First-principles data

Crystal, Case, Theory, Remark, "Vertical trap level above EV of GaAs, charge state +1 → 0 [eV]", Reorganisation energy released in charge state 0 after vertical charge transition from +1 [eV], Mass-weighted displacement ΔQ between charge states +1 and 0 [amu^½ Å]
O-vacancy defect near the interface between HfO2 and GaAs(110), "0.8 Å into the amorphous HfO2 from interface 1, the upper (110) face of GaAs against HfO2, at a site bonded to 1 Ga + 2 Hf", HSE06, one site in one model; one charge is only metastable; this method missed its lab check; includes rebonding, 0.35, 0.63, 4.8